Task: estimate the r²SCAN result for NaLiAu2Br4 in P2/m.
Answer: hole mass (harmonic mean over directions) 1.406 m_e and energy of mixing from LiAuBr2 and NaAuBr2 in the R-3m structure 6.697 meV/atom

Q: What does rev-vdW-DF2 give for a free-standing 2D crystal of Sb₄S₃Se₃ in Pmc2₁, #26 (2 layers)?
A: The hole mass (harmonic mean over directions) is 0.800 m_e.

Q: What does GGA-PBEsol give for ZnCd₄SeTe₄ in R3m, #160?
A: The hole mass (harmonic mean over directions) is 0.135 m_e.

Q: What does GGA-PBEsol give for Ca₄GeTe₄S in I4, #79?
A: The hole mass (harmonic mean over directions) is 0.639 m_e, the median energy of the optical transitions is 3.980 eV and the energy of mixing from Ca4GeS5 and Ca4GeTe5 in the I4 structure is 25.81 meV/atom.

Q: What does vdW-DF2 give for Mn₂MgCl₆ in C2/m, #12 (remark: not the ground state; doubtful)?
A: The hole mass (harmonic mean over directions) is 3.027 m_e.

Q: What does r2SCAN+D4 give for Cd₃MgSeTe₃ in P3m1, #156?
A: The hole mass (harmonic mean over directions) is 0.317 m_e.

Q: What does r²SCAN give for Ga₅P₂AsSb₂ in Imm2, #44?
A: The hole mass (harmonic mean over directions) is 0.120 m_e.

Task: estimate the sX-LDA result for RbSnCl2I in P-1 (remark: doubtful).
Answer: hole mass (harmonic mean over directions) 0.464 m_e

Task: estimate the GGA-PBEsol result for TlKCl₂ in Fm-3m, #225.
Answer: hole mass (harmonic mean over directions) 1.329 m_e, shear modulus (Hill average) 12.33 GPa, Young's modulus (Hill average) 32.02 GPa, elastic constant C11 52.00 GPa and elastic constant C12 13.72 GPa

Q: What does TM give for Zr₅GeN₈ in I-4, #82?
A: The hole mass (harmonic mean over directions) is 0.658 m_e.

Task: estimate the r2SCAN-L result for In₂TeS in Ima2, #46 (remark: doubtful: the gap is so narrow that the bands may be inverted).
Answer: hole mass (harmonic mean over directions) 0.338 m_e

Q: What does r2SCAN+D3(BJ)+SOC give for a free-standing 2D crystal of BiInS in C2/m, #12 (5 layers) (remark: doubtful)?
A: The hole mass (harmonic mean over directions) is 0.182 m_e.

Task: estimate the vdW-DF3-opt2 result for a sheet of AlPSe3 in R3 (1 layer).
Answer: hole mass (harmonic mean over directions) 0.344 m_e

Task: estimate the r2SCAN+D3(BJ) result for WMoS₂Se₂ in P2/m, #10.
Answer: hole mass (harmonic mean over directions) 0.807 m_e, median energy of the optical transitions 4.197 eV and energy of mixing from WSSe and MoSSe in the Pnnm structure -2.254 meV/atom

Task: estimate the r²SCAN result for Y₃AsP₂O₁₂ in C222, #21 (remark: doubtful).
Answer: hole mass (harmonic mean over directions) 4.363 m_e

Q: What does BEEF-vdW give for Si2SSe3 in C2/m (remark: doubtful)?
A: The hole mass (harmonic mean over directions) is 2.312 m_e.

Q: What does GGA-PBEsol give for Cr₂CaSrO₈ in C2/m, #12?
A: The hole mass (harmonic mean over directions) is 3.097 m_e and the energy of mixing from CaCrO4 and SrCrO4 in the Imma structure is 0.482 meV/atom.

Q: What does r²SCAN give for MgCa₇C₁₆ in Fmmm, #69 (remark: doubtful)?
A: The hole mass (harmonic mean over directions) is 1.365 m_e.

Q: What does DFT-LDA give for cadmium iodide in R-3m, #166?
A: The hole mass (harmonic mean over directions) is 0.902 m_e.

Task: estimate the mBJ result for InAl₃O₆ in Cm, #8 (remark: doubtful).
Answer: hole mass (harmonic mean over directions) 3.687 m_e

Task: estimate the GGA-PBEsol result for Al₄CdSbAs₂PSe in Pm, #6.
Answer: hole mass (harmonic mean over directions) 0.297 m_e and energy of mixing from CdAl4SbAs3Se and CdAl4SbP3Se in the Pm structure -0.578 meV/atom

Task: estimate the PBEsol+D3(BJ) result for Rb₂AsOF₅ in I4mm, #107 (remark: doubtful).
Answer: hole mass (harmonic mean over directions) 4.648 m_e

Task: estimate the r2SCAN+D3(BJ) result for a free-standing 2D crystal of Sn₃S₄Se₂ in R3, #146 (1 layer).
Answer: hole mass (harmonic mean over directions) 0.550 m_e

Task: estimate the r²SCAN result for HgAu₂SiSTeSe₂ in Cm, #8 (remark: doubtful: it relaxed to a cell whose proportions differ from the given one's by over 8%).
Answer: hole mass (harmonic mean over directions) 0.493 m_e and energy of mixing from Au2HgSiSSe3 and Au2HgSiSTe3 in the Cm structure 4.111 meV/atom